Simulation summary

Crystal	Case	Method	Remark	Result
freestanding (101)-oriented ZrO$_2$ thin film 6 cation layers thick, cut from the ferroelectric orthorhombic Pca2_1 phase	polarization along c, 1 OH⁻ adsorbed on the positive surface and 1 H⁺ on the negative surface per 37 Å² cell	r2SCAN on r2SCAN+rVV10 geometries	not checked against measurements; the bare film is only metastable	energy change from the bare film (per pair of charges put on the faces, taking up H2O, negative if favorable) -2.834 eV
freestanding (011)-oriented HfO$_2$ thin film 6 cation layers thick, cut from the ferroelectric orthorhombic Pca2_1 phase	polar direction c, 37 Å² surface cell with 1 F⁻ attached to the positive face and 1 O exchanged for F on the negative face	PBEsol on r2SCAN+rVV10 geometries	not checked against measurements; the bare film is only metastable	energy change from the bare film (per pair of charges put on the faces, taking up HF and giving off H2O, negative if favorable) -4.087 eV